Simulation summary

gas-phase dissociative electron attachment e⁻ + AlMe(NiPr2) → AlMe + NiPr2⁻ / ωB97M-V//ωB97X-D3(BJ) (remark: not checked against measurements) / 0 K thermochemical threshold energy: 1.41 eV
the gas-phase dissociative electron attachment e⁻ + C4F10 → C2F5⁻ + C2F5, parent molecule: decafluorobutane / r2SCAN-D4//ωB97X-D3(BJ) (remark: not checked against measurements) / 0 K thermochemical threshold energy: 1.75 eV
gas-phase dissociative electron attachment e⁻ + SnMeEt → SnEt + CH3⁻ / r2SCAN-D4//ωB97X-D3(BJ) (remark: not checked against measurements) / 0 K thermochemical threshold energy: 2.30 eV
the gas-phase dissociative electron attachment e⁻ + TaO2H → Ta(O)H⁻ + O / r2SCAN-D4//ωB97X-D3(BJ) (remark: not checked against measurements) / 0 K thermochemical threshold energy: 6.11 eV